Computed values

| Crystal | Space group | Case | Functional | Remark | Result |
|---|---|---|---|---|---|
| CsIrF6 | R-3m | +1.5% axial strain in the [0001] direction | WC | doubtful: the average over energy may be far from the value at the Fermi level itself, and can even change the other way | density of states N(E) averaged over approximately E_F ± 0.2 eV 0.975 states/eV per atom |
| SmSnO | P4/nmm | - | SCAN+rVV10 | - | density of states N(E) averaged over approximately E_F ± 0.2 eV 0.963 states/eV per atom; near-E_F spin polarization 64.12 %; maximum spin magnetic moment on a single atom 5.101 Bohr magnetons |
| Co3Ni | P63/mmc | - | AM05 | - | density of states N(E) averaged over approximately E_F ± 0.2 eV 0.644 states/eV per atom; near-E_F spin polarization -51.67 %; maximum spin magnetic moment on a single atom 1.718 Bohr magnetons |
| TiGe | P213 | - | MS1 | - | density of states N(E) averaged over approximately E_F ± 0.2 eV 0.896 states/eV per atom |
| PbGe3C2 | P3m1 | - | WC | - | density of states N(E) averaged over approximately E_F ± 0.2 eV 0.152 states/eV per atom |
| Mg3Y4Ga | P4/mmm | - | LAK | - | density of states N(E) averaged over approximately E_F ± 0.2 eV 0.786 states/eV per atom |
| IrCo8 | I4/mmm | - | LDA | - | density of states N(E) averaged over approximately E_F ± 0.2 eV 1.481 states/eV per atom; near-E_F spin polarization -26.76 %; maximum spin magnetic moment on a single atom 1.497 Bohr magnetons |
| TiMoCo | P3m1 | using the WMoCo cell parameters | LDA | - | density of states N(E) averaged over approximately E_F ± 0.2 eV 1.373 states/eV per atom; mean Fermi speed 2.448 10⁵ m/s; near-E_F spin polarization -10.76 %; maximum spin magnetic moment on a single atom 0.720 Bohr magnetons |
| ScTi2InN | P4/mmm | - | PBEsol | - | density of states N(E) averaged over approximately E_F ± 0.2 eV 0.866 states/eV per atom; VRH shear modulus G 75.04 GPa; E_VRH 192.4 GPa; elastic constant C11 242.7 GPa; elastic constant C12 134.9 GPa; elastic constant C13 80.44 GPa |
| Nb2MoAu2 | I4/mmm | - | PBEsol | - | density of states N(E) averaged over approximately E_F ± 0.2 eV 0.545 states/eV per atom; VRH shear modulus G 73.48 GPa; E_VRH 197.9 GPa; elastic constant C11 297.4 GPa; elastic constant C12 187.4 GPa; elastic constant C13 165.0 GPa |
| Hf2TiSe4Te2 | Cm | - | MS-B86bl | - | density of states N(E) averaged over approximately E_F ± 0.2 eV 0.216 states/eV per atom |
| anti-CdI2-type Ta2C | - | +3% biaxial strain parallel to (11-20) | GW (G₀W₀@PBEsol) | - | density of states N(E) averaged over approximately E_F ± 0.2 eV 0.220 states/eV per atom |